Compound  Case  Method  Remark  Result
TMA/Ag(111) (clean surface)  coverage 0.87 per nm², intact  rev-vdW-DF2  the same calculation in r2SCAN+rVV10 missed its lab check  adsorption energy relative to ½ Al2Me6 -0.19 eV
BH3 adsorbed on hydroxylated monoclinic ZrO2(-111), with 4.5 bridging OH per nm²  coverage 0.75 per nm², intact  rev-vdW-DF2//r2SCAN+rVV10  not checked against measurements; a bond of the surface opens  ΔE_ads relative to ½ B2H6(g) -1.00 eV
AlMe2Cl adsorbed on GaN(0001), with OH on three in four of the top Ga atoms and H2O on the rest  coverage 0.95 per nm², intact  r2SCAN+rVV10  not checked against measurements; the slab has an unscreened polarization field; the surface is metastable, as it has a lower form  energy of adsorption from one-half of an isolated [(CH3)2AlCl]2 molecule -1.03 eV
F adsorbed on Al/Sc-terminated Al3Sc(111)  1.1 F atoms/nm², most stable site  BEEF-vdW on rescaled rev-vdW-DF2 geometries  the same calculation in rev-vdW-DF2 missed its lab check on pure metals  adsorption energy (F taken from gaseous HF minus ½ H2, negative if exothermic) -1.78 eV
AlMe2Cl adsorbed on amorphous SiO2 with 4.1 Si-CH3 per nm²  coverage 0.69 per nm², intact  HSE06-D3//r2SCAN+rVV10  not checked against measurements; one small patch, and a learned potential made the glass  energy of adsorption from one-half of an isolated [(CH3)2AlCl]2 molecule -0.34 eV
atomic P on the Al-terminated γ-TiAl(110) surface  indices of the four-atom cell, 1.5 P atoms/nm², most stable site  r2SCAN+rVV10 on rescaled rev-vdW-DF2 geometries  the same calculation in rev-vdW-DF2 missed its lab check on pure metals; the slab may have a lower magnetic state  binding energy of P to the surface with respect to gaseous PH3 minus 3/2 H2 (negative when exothermic) -1.45 eV
AlCl3 adsorbed on fluorinated hexagonal La2O3(0001), with 15.0 F per nm²  coverage 0.83 per nm², intact  RPBE-D3//r2SCAN+rVV10  not checked against measurements; one of several forms of this termination; the surface is metastable, as it has a lower form; a bond of the surface opens  ΔE_ads relative to ½ Al2Cl6(g) -1.30 eV
single HCl molecule on suspended graphene with a one-ring hexavacancy whose 6 edge carbons are substituted by nitrogen  -  HSE06-D3(BJ) on r2SCAN+rVV10 geometries  r2SCAN+rVV10 missed its lab check on the few such cases measured  E_ads (physisorption, negative = bound) -0.480 eV
atomic H on the stepped Ir(211) surface  1.4 H atoms/nm², most stable site  BEEF-vdW on rescaled rev-vdW-DF2 geometries  the same calculation in rev-vdW-DF2 missed its lab check on pure metals  adsorption energy per H atom with respect to H2 gas (negative when exothermic) -0.57 eV
BH3 on clean Mo(110)  coverage 0.89 per nm², intact  rev-vdW-DF2  the same calculation in r2SCAN+rVV10 missed its lab check  ΔE_ads relative to ½ B2H6(g) -1.95 eV
AlCl3 on an initially clean (100) surface of NiO  coverage 0.73 per nm², intact  HSE06-D3//r2SCAN+rVV10  not checked against measurements; no Hubbard U  ΔE_ads relative to ½ Al2Cl6(g) -2.46 eV
one Ne atom on free-standing monolayer 1H-MoS2 with O in place of one S of the upper face  -  RPBE-D3(0) on r2SCAN+rVV10 geometries  r2SCAN+rVV10 missed its lab check on the few such cases measured  adsorption energy (in its physisorption well on the upper side, negative if bound) -0.049 eV